Simulation summary

Task: estimate the r2SCAN with HSE06 band edges result for Cr$_{Si}$ in α-quartz SiO$_2$ in P3$_2$21, no. 154 (in the growth that favours it most, with chemical potentials relative to the elements of -4.49 eV for Cr and -6.86 eV for Si) (remark: the defect may not keep this charge in a larger cell; an unsure finite-size correction; not checked against measurements).
Answer: formation energy (charge -3, Fermi level at VBM) 22.38 eV

Task: estimate the LAK on r2SCAN geometries result for an O atom (bonded to 1 Ga and 2 Zn; 3.38 Å from the defect) at an O vacancy (charge +2; the missing O was bonded to 4 Zn; nearest metals Zn at 2.4 Å, Zn at 2.5 Å, Zn at 2.7 Å, Zn at 2.8 Å and Zn at 3.2 Å) in amorphous Ga-Zn oxide (Ga:Zn = 1:2) (remark: such values missed their lab check; a learned potential made the glass).
Answer: ¹⁷O NMR quadrupolar coupling parameter C_Q 4.62 MHz

Q: What does LAK on r2SCAN geometries give for an O atom (bonded to 1 In, 1 Ga and 1 Zn; to 1 In, 1 Ga and 2 Zn without the defect; 2.60 Å from the defect) at an O vacancy (charge 0; the missing O was bonded to 3 In; nearest metals In at 1.9 Å, In at 1.9 Å, In at 2.3 Å, Zn at 3.5 Å and Zn at 3.5 Å) in In-Ga-Zn oxide (amorphous, 3:1:2 metal atomic ratio) (remark: such values missed their lab check; a learned potential made the glass)?
A: The ¹⁷O NMR quadrupolar coupling parameter C_Q is 4.79 MHz.

Task: estimate the DD-r2SCAN result for the H$_{i}$–H$_{i}$ center in β-Si$_3$N$_4$ in P6$_3$/m, no. 176 (net spin 1 μB at charge -1 and 0 μB at charge -2, in a metastable form at charge -1) (remark: one charge is never the lowest (negative U); the pair isn't bound at some charges; such barriers missed their lab check, and real ones can be far lower).
Answer: ΔE$_b$ for electron capture, q = -1 (classical, from potential energy curves along the configuration coordinate) 0.52 eV and nonradiative electron capture barrier in the Marcus approximation, charge state -1 before capture 1.03 eV

Q: What does CCSD(T)//ωB97X-D3(BJ) give for the reaction Ti(GeH$_3$)Cl$_3$(g) + e⁻ → TiCl$_3$⁻(g) + GeH$_3$(g) (remark: not checked against measurements; some of this molecule's thresholds have a large triples correction)?
A: The 0 K thermochemical threshold energy is -0.17 eV.

Task: estimate the PBEsol result for layered hexagonal (held flat) AlN with Ca on 8.33% of the cation sites and Hf on 8.33% of the cation sites (clamped to the wurtzite phase's (0001) plane at -1% biaxial strain, one quasi-random Al40Ca4Hf4N48 cell) (remark: not checked against measurements).
Answer: unit-cell parameter a 3.178 Å and c 4.582 Å

Task: estimate the HSE06 result for Ta on Hf's site next to interstitial N in monoclinic HfO2 in P21/c (charge -3, spin 1/2, about C1 symmetry, nucleus: Hf with 7 O at 2.03 to 2.60 Å and 1 N at 2.23 Å, 3.42 Å from the atom with the most spin) (remark: hardly checked against measurements for such a metal; the isotropic part lacks core polarization).
Answer: hafnium-177 hyperfine interaction tensor eigenvalue closest to zero 91.9 MHz, intermediate-magnitude principal value of the ¹⁷⁷Hf hyperfine tensor 93.9 MHz and largest-magnitude principal value of the ¹⁷⁷Hf hyperfine tensor 95.3 MHz

Task: estimate the r2SCAN+rVV10 with PBEsol's Born charges and ε∞ result for perovskite SrZrO$_3$ with 2 substitutional Nd_Sr and 1 V_Sr in 8 formula units (lowest arrangement found, stress-free, space group Pm, pseudocubic axes a ≤ b ≤ c, single domain at 0 K and fixed strain) (remark: not checked against measurements).
Answer: a-axis large-signal dielectric constant κ for a ±1 MV/cm field swing 31.6, dielectric polarisation induced along a by a 1 MV cm⁻¹ field in the lower-permittivity sense 2.69 μC/cm², capacitive energy density at an a-axis electric field of 1 MV/cm with the stiffer polarity 1.36 J/cm³, field-induced polarization along a at 1 MV/cm (softer sense) 2.72 μC/cm² and stored energy density ∫E dP from 0 to 1 MV/cm along a, in the softer sense 1.36 J/cm³

Q: What does r²SCAN give for BeSe in F-43m (in shear on (111) along [1-10], other stresses relaxed) (remark: this method missed its lab check)?
A: The ideal shear strength τ$_{max}$ (first peak of true stress vs. strain) is 10.5 GPa and the ratio of ideal shear strength to shear modulus is 0.223.

Task: estimate the rev-vdW-DF2//r2SCAN+rVV10 result for the etch step NF3(g) → F (on 1 Ga) + NF2 (on 1 P) (NF3 breaking its N-F bond) on bare GaP(110) (1.25 nm² cell) (remark: not checked against measurements).
Answer: reaction barrier with respect to the adsorbed reactant 0.10 eV, transition-state energy relative to the separated reactants -0.06 eV, reverse barrier 2.14 eV and overall energy barrier (largest energy rise from any state to any later state) 0.10 eV

Task: estimate the HSE06 on r2SCAN geometries result for an O atom (bonded to 2 In, 1 Ga and 1 Zn; to 2 In and 1 Zn without the defect; 2.53 Å from the defect) at interstitial H (charge -1; as H on metal; nearest metals Zn at 1.6 Å, In at 1.9 Å, Ga at 2.8 Å, In at 2.9 Å and Ga at 3.0 Å) in In-Ga-Zn oxide (amorphous, 4:1:1 metal atomic ratio) (remark: such values missed their lab check; a learned potential made the glass; usually not the lowest form at this charge; includes a lasting rearrangement of the glass).
Answer: ¹⁷O NMR quadrupolar coupling parameter C_Q -1.97 MHz

Task: estimate the RPBE//rev-vdW-DF2 result for the reaction Rh(MeCp)(chd)* → Rh(cyclo[CH2CHCHCHCHCH])(MeCp)* + H* on Rh(111) precovered with 7.6 CO per nm² (1.57 nm² cell, chd: 1,3-cyclohexadiene) (remark: the barrier may be too high, as the path starts above the reactants' lowest state).
Answer: transition-state destabilisation relative to the clean surface, both energies referenced to the gas (positive = less stable) -0.10 eV